Calculated properties

r2SCAN+rVV10 run on TiCl4 adsorbed on Si0.5Ge0.5(100)-(2×1), with one Cl on each dimer atom, coverage 0.82 per nm², intact (remark: one random arrangement of the alloy) finished: deformation energy of the surface = 0.00 eV, deformation energy of the adsorbate = 0.00 eV, interaction energy of the deformed adsorbate and surface = -0.31 eV, nonlocal dispersion term of the adsorption energy = -0.23 eV, zero-point energy change on adsorption = 0.01 eV, highest harmonic wavenumber of the adsorbate = 502 cm-1
RPBE//r2SCAN+rVV10 run on clean (0001) surface of Ru, reaction AlCl3 → AlCl2* + Cl* (dissociative adsorption), 1.01 nm² supercell (remark: not checked against measurements) finished: adsorption energy before reaction (negative if bound) = -1.10 eV, reaction energy (from the separated reactants to the product) = -1.24 eV, reaction energy (from the separated reactants to the product, at the best site found) = -1.35 eV